Within r2SCAN+D3(BJ)-ATM, B19 MoRh (+3% shear strain between [100] and [001]) is found to have a calculated band gap Eg of 0.0 eV. In experiments on unstrained MoRh (phase not stated), the band gap is 0 eV (a metal, no gap).